First-principles data

HSE06+D3 gives AlSbO<sub>3</sub> (R-3, #148) a net magnetization of 0.00 μB per atom.
DFT-r2SCAN gives Ga27As25N2 (P1) a formation energy per atom of -0.41 eV/atom.
DFT-HSE06 gives Si<sub>40</sub>C<sub>39</sub> (I-4, #82) a calculated E<sub>g</sub> of 1.00 eV.
DFT-r2SCAN gives Ir<sub>6</sub>Y<sub>2</sub>Si (Fm-3m, #225) a G-modulus of 63 GPa and a modulus of elasticity of 173 GPa.
a search for hops corrected in HSE06 (with a learned potential, which alone relaxed some or all structures) predicts that MgAl3SnN5 (I-4) (ion: Cu, by: interstitial, directions: 1) (remark: here with no correction for the supercell's size) has a copper interstitial migration energy along the most favorable pathway (HSE06) of 2.32 eV.
DFT-r2SCAN gives an α-Pt<sub>2</sub>Si(001) slab a surface energy γ of 1.53 J/m^2.
DFT-r2SCAN predicts that PbHg<sub>2</sub>Ti<sub>6</sub>C<sub>3</sub> (P6<sub>3</sub>/mmc, #194) has a G-modulus of 84 GPa and a modulus of elasticity of 210 GPa.
DFT-r2SCAN predicts that Pt<sub>24</sub>Sc<sub>8</sub>B (P6<sub>3</sub>mc, #186) has a ρ of 16.26 g/cm3, an E<sub>compound</sub> − E<sub>competing</sub> phases of 46 meV atom⁻¹, an atomization energy per atom of 6.37 eV/atom and a N(E<sub>F</sub>) of 0.63 per eV per atom.